Calculated properties

Se₂S (C2), temperature: 900, bands: hse06, carriers: electrons, doping: 19 by AMSET without the carriers' screening of phonons (r²SCAN's bands fitted to HSE06's, with spin-orbit coupling) -> AMSET-calculated electron mobility μ_e at 900 K 6 cm²/Vs, μ_e (AMSET, 900 K, second-best axis) 4 cm²/Vs, polar optical phonon (POP) fraction of intrinsic electron scattering at 900 K 27 %, polar optical phonon scattering rate of electrons in the pure crystal at 900 K 74.2 per ps, μ_n from AMSET at 900 K and 10¹⁹ electrons/cm³ 5 cm²/Vs, electron conductivity σ_n at 900 K (10¹⁹ electrons/cm³, AMSET) 8 S/cm
CsScTe₂ (R-3m), temperature: 900, bands: hse06, carriers: electrons, doping: 19 by AMSET without the carriers' screening of phonons (r²SCAN's bands fitted to HSE06's, with spin-orbit coupling) -> AMSET-calculated electron mobility μ_e at 900 K 6 cm²/Vs, μ_e (AMSET, 900 K, second-best axis) 7 cm²/Vs, polar optical phonon (POP) fraction of intrinsic electron scattering at 900 K 97 %, polar optical phonon scattering rate of electrons in the pure crystal at 900 K 435.5 per ps, μ_n from AMSET at 900 K and 10¹⁹ electrons/cm³ 6 cm²/Vs, electron conductivity σ_n at 900 K (10¹⁹ electrons/cm³, AMSET) 9 S/cm
ThAl₄C₄ (I4/m), temperature: 900, bands: hse06, carriers: electrons, doping: 19 by AMSET without the carriers' screening of phonons (r²SCAN's bands fitted to HSE06's, with spin-orbit coupling) -> AMSET-calculated electron mobility μ_e at 900 K 8 cm²/Vs, μ_e (AMSET, 900 K, second-best axis) 5 cm²/Vs, polar optical phonon (POP) fraction of intrinsic electron scattering at 900 K 98 %, polar optical phonon scattering rate of electrons in the pure crystal at 900 K 363.5 per ps, μ_n from AMSET at 900 K and 10¹⁹ electrons/cm³ 8 cm²/Vs, electron conductivity σ_n at 900 K (10¹⁹ electrons/cm³, AMSET) 43 S/cm
chalcopyrite CuBTe₂, temperature: 900, bands: hse06, carriers: electrons, doping: 19 by AMSET without the carriers' screening of phonons (r²SCAN's bands fitted to HSE06's, with spin-orbit coupling) -> AMSET-calculated electron mobility μ_e at 900 K 199 cm²/Vs, μ_e (AMSET, 900 K, second-best axis) 156 cm²/Vs, polar optical phonon (POP) fraction of intrinsic electron scattering at 900 K 68 %, polar optical phonon scattering rate of electrons in the pure crystal at 900 K 10.2 per ps, μ_n from AMSET at 900 K and 10¹⁹ electrons/cm³ 89 cm²/Vs, electron conductivity σ_n at 900 K (10¹⁹ electrons/cm³, AMSET) 142 S/cm
LiTlS (P4/nmm), temperature: 900, bands: hse06, carriers: electrons, doping: 19 by AMSET without the carriers' screening of phonons (r²SCAN's bands fitted to HSE06's, with spin-orbit coupling) -> AMSET-calculated electron mobility μ_e at 900 K 9 cm²/Vs, μ_e (AMSET, 900 K, second-best axis) 10 cm²/Vs, polar optical phonon (POP) fraction of intrinsic electron scattering at 900 K 94 %, polar optical phonon scattering rate of electrons in the pure crystal at 900 K 508.8 per ps, μ_n from AMSET at 900 K and 10¹⁹ electrons/cm³ 9 cm²/Vs, electron conductivity σ_n at 900 K (10¹⁹ electrons/cm³, AMSET) 14 S/cm
LiMoO2 (P-1), temperature: 900, bands: hse06, carriers: electrons, doping: 19 by AMSET without the carriers' screening of phonons (r²SCAN's bands fitted to HSE06's, with spin-orbit coupling) -> AMSET-calculated electron mobility μ_e at 900 K 2 cm²/Vs, μ_e (AMSET, 900 K, second-best axis) 1 cm²/Vs, polar optical phonon (POP) fraction of intrinsic electron scattering at 900 K 93 %, polar optical phonon scattering rate of electrons in the pure crystal at 900 K 431.3 per ps, μ_n from AMSET at 900 K and 10¹⁹ electrons/cm³ 2 cm²/Vs, electron conductivity σ_n at 900 K (10¹⁹ electrons/cm³, AMSET) 4 S/cm